DFT results

Compound & System & Functional & Remark & Result \\
\hline
gas-phase reaction SiH3(vinyl) → SiH3 + vinyl & - & a collision-limit estimate on ωB97M(2)//PBE0-D3(BJ) & not checked against measurements & log10 of an upper bound on the high-pressure rate constant in s⁻¹ (200 °C) -26.3; log10 of an upper bound on the high-pressure rate constant in s⁻¹ (300 °C) -18.5; log10 of an upper bound on the high-pressure rate constant in s⁻¹ (400 °C) -13.0 \\
the gas-phase reaction GeHF3 → GeF3 + H & - & a collision-limit estimate on CCSD(T)//PBE0-D3(BJ) & not checked against measurements & log10 of an upper bound on the high-pressure rate constant in s⁻¹ (200 °C) -23.9; log10 of an upper bound on the high-pressure rate constant in s⁻¹ (300 °C) -16.8; log10 of an upper bound on the high-pressure rate constant in s⁻¹ (400 °C) -11.8 \\
gas-phase reaction Ge(allyl)Me3 → GeMe3 + allyl & - & a collision-limit estimate on CCSD(T)//PBE0-D3(BJ) & not checked against measurements; the program warned about an electronic state & log10 of an upper bound on the high-pressure rate constant in s⁻¹ (200 °C) -12.3; log10 of an upper bound on the high-pressure rate constant in s⁻¹ (300 °C) -6.9; log10 of an upper bound on the high-pressure rate constant in s⁻¹ (400 °C) -3.1 \\
gas-phase reaction GeMe3(Me-amd) → GeMe2(Me-amd) + Me & Me-amd: N,N'-dimethylacetamidinato & a collision-limit estimate on PBE0-D3(BJ) & not checked against measurements & log10 of an upper bound on the high-pressure rate constant in s⁻¹ (200 °C) -16.7; log10 of an upper bound on the high-pressure rate constant in s⁻¹ (300 °C) -10.5; log10 of an upper bound on the high-pressure rate constant in s⁻¹ (400 °C) -6.1 \\
gas-phase reaction Cu(tfac) → Cu + tfac & tfac: trifluoroacetylacetonato & a collision-limit estimate on ωB97M(2)//PBE0-D3(BJ) & not checked against measurements & log10 of an upper bound on the high-pressure rate constant in s⁻¹ (200 °C) -22.6; log10 of an upper bound on the high-pressure rate constant in s⁻¹ (300 °C) -15.7; log10 of an upper bound on the high-pressure rate constant in s⁻¹ (400 °C) -10.8 \\
gas-phase reaction AlCl2(OEt) → AlCl2 + OEt & - & a collision-limit estimate on ωB97M(2)//PBE0-D3(BJ) & not checked against measurements & log10 of an upper bound on the high-pressure rate constant in s⁻¹ (200 °C) -32.8; log10 of an upper bound on the high-pressure rate constant in s⁻¹ (300 °C) -23.7; log10 of an upper bound on the high-pressure rate constant in s⁻¹ (400 °C) -17.3 \\
gas-phase reaction AuMe(PF3) → AuMe + PF3 & - & a collision-limit estimate on CCSD(T)//PBE0-D3(BJ) & not checked against measurements & log10 of an upper bound on the high-pressure rate constant in s⁻¹ (200 °C) 2.9; log10 of an upper bound on the high-pressure rate constant in s⁻¹ (300 °C) 5.5; log10 of an upper bound on the high-pressure rate constant in s⁻¹ (400 °C) 7.3 \\
the gas-phase reaction [Nb(OH)5]2 → 2 Nb(OH)5 & - & a collision-limit estimate on ωB97M-V//PBE0-D3(BJ) & not checked against measurements & log10 of an upper bound on the high-pressure rate constant in s⁻¹ (200 °C) 6.6; log10 of an upper bound on the high-pressure rate constant in s⁻¹ (300 °C) 9.2; log10 of an upper bound on the high-pressure rate constant in s⁻¹ (400 °C) 11.0 \\
gas-phase reaction Pt(CO)3(SMe2) → Pt(CO)2(SMe2) + CO & - & a collision-limit estimate on ωB97M(2)//PBE0-D3(BJ) & not checked against measurements & log10 of an upper bound on the high-pressure rate constant in s⁻¹ (200 °C) 10.6; log10 of an upper bound on the high-pressure rate constant in s⁻¹ (300 °C) 11.8; log10 of an upper bound on the high-pressure rate constant in s⁻¹ (400 °C) 12.6 \\
gas-phase reaction Rh(hfac)(chd) → Rh(chd) + hfac & chd: 1,3-cyclohexadiene, hfac: hexafluoroacetylacetonato & a collision-limit estimate on CCSD(T)//PBE0-D3(BJ) & not checked against measurements; a structure keeps a stray imaginary mode & log10 of an upper bound on the high-pressure rate constant in s⁻¹ (200 °C) -33.3; log10 of an upper bound on the high-pressure rate constant in s⁻¹ (300 °C) -23.6; log10 of an upper bound on the high-pressure rate constant in s⁻¹ (400 °C) -16.8 \\
the gas-phase reaction Ag(nacnac) → Ag + nacnac & nacnac: N,N'-dimethyl-2,4-pentanediiminato & a collision-limit estimate on PBE0-D3(BJ) & not checked against measurements & log10 of an upper bound on the high-pressure rate constant in s⁻¹ (200 °C) -4.2; log10 of an upper bound on the high-pressure rate constant in s⁻¹ (300 °C) -0.4; log10 of an upper bound on the high-pressure rate constant in s⁻¹ (400 °C) 2.3 \\
gas-phase reaction Hf(SiCl3)(NMe2)3 → Hf(NMe2)3 + SiCl3 & - & a collision-limit estimate on ωB97M-V//PBE0-D3(BJ) & not checked against measurements & log10 of an upper bound on the high-pressure rate constant in s⁻¹ (200 °C) -18.5; log10 of an upper bound on the high-pressure rate constant in s⁻¹ (300 °C) -11.8; log10 of an upper bound on the high-pressure rate constant in s⁻¹ (400 °C) -7.1 \\
gas-phase reaction Ga(NMe2)2(OiPr) → Ga(NMe2)(OiPr) + NMe2 & - & a collision-limit estimate on r2SCAN-D4//PBE0-D3(BJ) & not checked against measurements & log10 of an upper bound on the high-pressure rate constant in s⁻¹ (200 °C) -9.9; log10 of an upper bound on the high-pressure rate constant in s⁻¹ (300 °C) -4.7; log10 of an upper bound on the high-pressure rate constant in s⁻¹ (400 °C) -1.1 \\
the gas-phase reaction Zr(NEt2)(OMe)3 → Zr(OMe)3 + NEt2 & - & a collision-limit estimate on CCSD(T)//PBE0-D3(BJ) & not checked against measurements & log10 of an upper bound on the high-pressure rate constant in s⁻¹ (200 °C) -19.5; log10 of an upper bound on the high-pressure rate constant in s⁻¹ (300 °C) -12.5; log10 of an upper bound on the high-pressure rate constant in s⁻¹ (400 °C) -7.6 \\
the gas-phase reaction [Nb(NH2)5]2 → 2 Nb(NH2)5 & - & a collision-limit estimate on r2SCAN-D4//PBE0-D3(BJ) & not checked against measurements & log10 of an upper bound on the high-pressure rate constant in s⁻¹ (200 °C) 9.1; log10 of an upper bound on the high-pressure rate constant in s⁻¹ (300 °C) 11.3; log10 of an upper bound on the high-pressure rate constant in s⁻¹ (400 °C) 12.8 \\
gas-phase reaction ReCl → Re + Cl & - & a collision-limit estimate on ωB97M(2)//PBE0-D3(BJ) & not checked against measurements; a ground state's spin is unsure & log10 of an upper bound on the high-pressure rate constant in s⁻¹ (200 °C) -19.2; log10 of an upper bound on the high-pressure rate constant in s⁻¹ (300 °C) -13.3; log10 of an upper bound on the high-pressure rate constant in s⁻¹ (400 °C) -9.1 \\
the gas-phase reaction Co(acac)(C2H4)2 → Co(acac)(C2H4) + C2H4 & acac: acetylacetonato & a collision-limit estimate on PBE0-D3(BJ) & not checked against measurements; a ground state's spin is unsure; at the collision or kT/h limit & log10 of an upper bound on the high-pressure rate constant in s⁻¹ (300 °C) 13.1; log10 of an upper bound on the high-pressure rate constant in s⁻¹ (400 °C) 13.1 \\
gas-phase reaction GeCp2 → GeCp + Cp & - & a collision-limit estimate on ωB97M-V//PBE0-D3(BJ) & not checked against measurements & log10 of an upper bound on the high-pressure rate constant in s⁻¹ (200 °C) -10.3; log10 of an upper bound on the high-pressure rate constant in s⁻¹ (300 °C) -5.1; log10 of an upper bound on the high-pressure rate constant in s⁻¹ (400 °C) -1.4 \\
gas-phase reaction BH2Ph → BH2 + Ph & - & a collision-limit estimate on r2SCAN-D4//PBE0-D3(BJ) & not checked against measurements & log10 of an upper bound on the high-pressure rate constant in s⁻¹ (200 °C) -33.4; log10 of an upper bound on the high-pressure rate constant in s⁻¹ (300 °C) -24.3; log10 of an upper bound on the high-pressure rate constant in s⁻¹ (400 °C) -17.9 \\
the gas-phase reaction SiCl3(OCH2CF3) → SiCl3 + OCH2CF3 & - & a collision-limit estimate on ωB97M(2)//PBE0-D3(BJ) & not checked against measurements & log10 of an upper bound on the high-pressure rate constant in s⁻¹ (200 °C) -34.5; log10 of an upper bound on the high-pressure rate constant in s⁻¹ (300 °C) -25.0; log10 of an upper bound on the high-pressure rate constant in s⁻¹ (400 °C) -18.3 \\
gas-phase reaction As(tBu)Cl2 → AsCl2 + tBu & - & a collision-limit estimate on r2SCAN-D4//PBE0-D3(BJ) & not checked against measurements & log10 of an upper bound on the high-pressure rate constant in s⁻¹ (200 °C) -3.2; log10 of an upper bound on the high-pressure rate constant in s⁻¹ (300 °C) 0.9; log10 of an upper bound on the high-pressure rate constant in s⁻¹ (400 °C) 3.7 \\
gas-phase reaction Co(MeCp)(C4H6) → Co(C4H6) + MeCp & C4H6: butadiene & a collision-limit estimate on ωB97M(2)//PBE0-D3(BJ) & not checked against measurements; far from the other functionals; a ground state's spin is unsure & log10 of an upper bound on the high-pressure rate constant in s⁻¹ (200 °C) -44.3; log10 of an upper bound on the high-pressure rate constant in s⁻¹ (300 °C) -32.8; log10 of an upper bound on the high-pressure rate constant in s⁻¹ (400 °C) -24.7 \\
gas-phase reaction ReCl4 → ReCl3 + Cl & - & a collision-limit estimate on ωB97M-V//PBE0-D3(BJ) & not checked against measurements; a ground state's spin is unsure & log10 of an upper bound on the high-pressure rate constant in s⁻¹ (200 °C) -16.6; log10 of an upper bound on the high-pressure rate constant in s⁻¹ (300 °C) -10.7; log10 of an upper bound on the high-pressure rate constant in s⁻¹ (400 °C) -6.6 \\
the gas-phase reaction Sr(OH)2 → Sr(OH) + OH & - & a collision-limit estimate on ωB97M-V//PBE0-D3(BJ) & not checked against measurements & log10 of an upper bound on the high-pressure rate constant in s⁻¹ (200 °C) -31.7; log10 of an upper bound on the high-pressure rate constant in s⁻¹ (300 °C) -23.2; log10 of an upper bound on the high-pressure rate constant in s⁻¹ (400 °C) -17.3 \\
gas-phase reaction [AlCl2(SH)]2 → 2 AlCl2(SH) & - & a collision-limit estimate on PBE0-D3(BJ) & not checked against measurements & log10 of an upper bound on the high-pressure rate constant in s⁻¹ (200 °C) 0.3; log10 of an upper bound on the high-pressure rate constant in s⁻¹ (300 °C) 3.8; log10 of an upper bound on the high-pressure rate constant in s⁻¹ (400 °C) 6.3 \\
the gas-phase reaction NbI → Nb + I & - & a collision-limit estimate on ωB97M(2)//PBE0-D3(BJ) & not checked against measurements; spin-orbit coupling is treated only roughly & log10 of an upper bound on the high-pressure rate constant in s⁻¹ (200 °C) -19.5; log10 of an upper bound on the high-pressure rate constant in s⁻¹ (300 °C) -13.6; log10 of an upper bound on the high-pressure rate constant in s⁻¹ (400 °C) -9.5 \\
gas-phase reaction SeH(nPr) → SeH + nPr & - & a collision-limit estimate on ωB97M(2)//PBE0-D3(BJ) & not checked against measurements & log10 of an upper bound on the high-pressure rate constant in s⁻¹ (200 °C) -11.7; log10 of an upper bound on the high-pressure rate constant in s⁻¹ (300 °C) -6.5; log10 of an upper bound on the high-pressure rate constant in s⁻¹ (400 °C) -2.9 \\
gas-phase reaction Cu(iPrCp) → Cu + iPrCp & - & a collision-limit estimate on ωB97M-V//PBE0-D3(BJ) & not checked against measurements & log10 of an upper bound on the high-pressure rate constant in s⁻¹ (200 °C) -7.6; log10 of an upper bound on the high-pressure rate constant in s⁻¹ (300 °C) -3.3; log10 of an upper bound on the high-pressure rate constant in s⁻¹ (400 °C) -0.3 \\
gas-phase reaction Zn(iPr)2 → Zn(iPr) + iPr & - & a collision-limit estimate on PBE0-D3(BJ) & not checked against measurements & log10 of an upper bound on the high-pressure rate constant in s⁻¹ (200 °C) -5.6; log10 of an upper bound on the high-pressure rate constant in s⁻¹ (300 °C) -1.2; log10 of an upper bound on the high-pressure rate constant in s⁻¹ (400 °C) 2.0 \\
gas-phase reaction [In(NEt2)3]2 → 2 In(NEt2)3 & - & a collision-limit estimate on r2SCAN-D4//PBE0-D3(BJ) & not checked against measurements & log10 of an upper bound on the high-pressure rate constant in s⁻¹ (200 °C) 4.8; log10 of an upper bound on the high-pressure rate constant in s⁻¹ (300 °C) 7.8; log10 of an upper bound on the high-pressure rate constant in s⁻¹ (400 °C) 9.9 \\
gas-phase reaction HfCp(OH)3 → HfCp(OH)2 + OH & - & a collision-limit estimate on CCSD(T)//PBE0-D3(BJ) & not checked against measurements & log10 of an upper bound on the high-pressure rate constant in s⁻¹ (200 °C) -39.8; log10 of an upper bound on the high-pressure rate constant in s⁻¹ (300 °C) -29.9; log10 of an upper bound on the high-pressure rate constant in s⁻¹ (400 °C) -23.0 \\
the gas-phase reaction SeEtCl → SeCl + Et & - & a collision-limit estimate on r2SCAN-D4//PBE0-D3(BJ) & not checked against measurements & log10 of an upper bound on the high-pressure rate constant in s⁻¹ (200 °C) -7.5; log10 of an upper bound on the high-pressure rate constant in s⁻¹ (300 °C) -2.9; log10 of an upper bound on the high-pressure rate constant in s⁻¹ (400 °C) 0.2 \\